Simulation summary

r2SCAN gives Ti6NH (P-31c) a shear elastic modulus of 55 GPa and a Young's modulus (Y) of 147 GPa. r2SCAN+rVV10 gives LaCdAsO (P4/nmm) a shear elastic modulus of 40 GPa and a Young's modulus (Y) of 101 GPa.